First-principles data

Mo [Im-3m] (+1.2% uniaxial strain along [001]) was studied in r2SCAN, where its density of states within about 0.2 eV of the Fermi level equals 0.572 states/eV per atom, its mean Fermi velocity equals 8.317 10⁵ m/s, its energy relative to the unstrained cell equals 3.009 meV/atom and its uniaxial stress, positive in tension equals 5.034 GPa.
Ti2FePt9 [P4/mmm] was studied in PBEsol (remark: not the ground state), where its transverse speed of sound in a polycrystal equals 2.542 km/s and its elastic Debye temperature equals 345.6 K.